DFT results

crystal; space group; case; functional; remark; result
Zn_5/graphene; -; unreacted adsorbed state; rev-vdW-DF2; "the same calculation in r2SCAN+rVV10 missed its lab check; a larger cell may hold a lower, longer shape"; relative energy of the upright or heaped isomer with respect to the flat-lying isomer -0.29 eV
4-atom Nb cluster on the bare MgO(100) surface; -; most stable isomer not lying flat on the surface; r²SCAN+rVV10; -; "shortest Nb-Nb internuclear distance in the cluster 2.35 Å; shortest distance to a surface O atom 2.12 Å; net Bader charge of the cluster -0.05 e; Hirshfeld-partitioned net spin moment on the supported cluster 1.9 Bohr magnetons; adhesion energy relative to the free cluster frozen in its supported geometry (positive = bound) 3.09 eV"
amorphous In2O3; -; O atom (bonded to 4 In at 2.09 to 2.37 Å), defect-free, quenched sample 7; r²SCAN with semicore states; "such values missed their lab check; a learned potential made the glass"; C_Q (e²qQ/h) of ¹⁷O -1.27 MHz
amorphous Ga-Zn oxide (Ga:Zn = 1:5); -; "O atom (neighbours Ga at 1.84 Å (which has 4 O), Zn at 1.91 Å (3 O), Zn at 1.99 Å (4 O); 3.03 Å from the defect) at an O vacancy (charge +2; the missing O was bonded to 1 Ga and 3 Zn; nearest metals Zn at 2.3 Å, Zn at 2.4 Å, Zn at 2.5 Å, Ga at 3.1 Å and Zn at 3.4 Å)"; DFT-r2SCAN; "such values missed their lab check; a learned potential made the glass; includes a lasting rearrangement of the glass"; "C_Q (e²qQ/h) of ¹⁷O -3.09 MHz; quadrupolar asymmetry parameter ηQ 0.86"
VN (vanadium(III) nitride); P6̄m2; interstitial molybdenum diffusion; PBEsol on r²SCAN geometries; "not checked against measurements; a lower path may be missing"; "barrier to migration parallel to the (001) plane 2.59 eV; Em (3D), upper bound 3.18 eV; transition-state solution energy of Mo, highest saddle, vs. elemental bulk Mo 13.23 eV; direct interstitial hopping barrier (no intermediate substitutional configuration) 1.47 eV"
amorphous In-Ga-Zn oxide (In:Ga:Zn = 10:1:1); -; "O atom (bonded to 3 In and 1 Zn; 3.10 Å from the defect) at an O vacancy (charge +2; the missing O was bonded to 2 In and 1 Zn; nearest metals Zn at 1.9 Å, In at 2.2 Å, In at 2.3 Å, In at 3.2 Å and In at 3.5 Å)"; DFT-r2SCAN; "such values missed their lab check; a learned potential made the glass"; "C_Q (e²qQ/h) of ¹⁷O 2.74 MHz; quadrupolar asymmetry parameter ηQ 0.15"
•N≡Si2Ga dangling bond with an added H, near the interface of Si₃N₄ on polar-face GaN; -; 1.3 Å deep in a-Si₃N₄ on Ga-face GaN (0001), interface 1; DFT-HSE06; "one site in one model; a lower structure may be missing; not checked against measurements"; energy change upon passivation, with atoms supplied by or released as H₂ molecules and the Fermi energy at the center of the GaN bandgap (negative when exothermic) -1.69 eV
reaction Hf(MeCp)(NH2)* → Hf(NH2)* + (MeCp)* on Hf/N-terminated HfN(100); -; -; rev-vdW-DF2; this method missed its lab check; energy barrier for the surface reaction from the adsorbed initial state 1.95 eV
a-InGaZnO (In:Ga:Zn = 3:1:1); -; "O atom (neighbours In at 2.08 Å (which has 4 O), In at 2.26 Å (4 O), In at 2.26 Å (6 O); 2.29 Å from the defect) at an O vacancy (charge 0; the missing O was bonded to 4 In; nearest metals In at 1.8 Å, In at 1.9 Å, In at 2.3 Å, In at 2.8 Å and Zn at 3.8 Å), convolved with a 1 eV broadening function, energies calibrated on the observed peak of ZnO"; LAK with a full core hole on r²SCAN geometries; "not checked against measurements; a learned potential made the glass; the structure isn't a minimum in HSE06; includes a lasting rearrangement of the glass"; "oxygen K-edge photoabsorption cross section at peak 1 of 4 0.55 Mb; σ_abs at O K-edge peak 2 of 4 0.75 Mb; maximum cross-section of the 3rd of 4 peaks in the O K-edge absorption spectrum 0.61 Mb; photoabsorption cross-section σ at O K-edge peak 4 of 4 0.62 Mb"
rhombohedral LaAlO3; R-3c; Ru on La's site; DFT-r2SCAN; -; "nearest-neighbour Ru–O distance, charge state -2 2.57 Å; magnitude of the Ru displacement from its lattice site for defect charge -2 0.03 Å; nearest-neighbour Ru–O distance, charge state -3 2.11 Å; magnitude of the Ru displacement from its lattice site for defect charge -3 1.62 Å"
AlN (aluminium nitride); -; C_N–Li_Al complex, charge -2, spin 1/2, about C3v symmetry, nucleus: Li with 3 N at 1.99 to 2.00 Å and 1 C at 2.21 Å, part of the defect, 2.21 Å from the atom with the most spin; DFT-HSE06; -; "isotropic HFCC of ⁷Li 13.9 MHz; ⁷Li dipolar hyperfine coupling T (A∥ = a_iso + 2T) 4.28 MHz; ⁷Li quadrupolar coupling constant CQ -0.26 MHz; electric field gradient asymmetry parameter 0.00; spin density integrated over the atom's Voronoi cell 0.078 electrons; local s-channel spin population (PAW-sphere projection) 0.002 electrons"
one Co adatom on the Ta(110) surface biaxially compressed by 3%; -; -; r²SCAN+rVV10; functionals disagree on its spin; "minimum adatom–Ta distance at the TS of the lowest-barrier hop 2.43 Å; transition-state height above the clean surface's topmost atom, for the lowest-barrier hop 1.89 Å; Bader charge at the saddle point for the most favorable hop -0.41 e; magnitude of the adatom's Hirshfeld spin moment at the transition state of the lowest-barrier hop 1.86 Bohr magnetons"
ring fragment cyclo[C(CH₃)(NCH₃)N(CH₃)Si] on Ni/Si-terminated NiSi(010), axes b < a < c; -; -; rev-vdW-DF2; "a bond is so stretched that an adsorbate may be little more than its pieces; some starts fell apart, so it may be short-lived"; "q_ads (Bader) -0.90 e; ΔΦ (after minus before adsorption) at one adsorbate per 1.16 nm² -0.82 eV; maximum harmonic vibrational wavenumber of the adsorbate 3019 cm-1"
amorphous As₂Se₃ network; -; reaction As-As + H2 → As-H + H-As of one molecule with one As-As bond, bond with min. ETS among those tested; r²SCAN+rVV10; "barely checked against measurements; a learned potential made the glass; probably about 0.2 eV too low, to judge by coupled cluster on molecules"; reaction barrier measured from the molecule's most stable state beside the bond 1.62 eV
the aqueous cleavage of the Si-Si bond of Si(OH)3-SiH2F (a cluster model of silicon) by F⁻; -; 3 further explicit waters, etchant at 1 mol/L, associative path; ωB97M-V/SMD//B3LYP-D4; "this method missed its lab check; the change with temperature is unreliable"; "maximum Gibbs energy rise from the reactants or any minimum to a later transition state at 80 °C 54.5 kJ/mol; log10(k_Eyring/s⁻¹) per bond at 80 °C with 1 mol/L etchant 4.8"
a single Au adatom on bare TaC(100); -; -; RPBE; the same calculation in r2SCAN+rVV10 missed its lab check on barriers; lowest hopping diffusion barrier 0.087 eV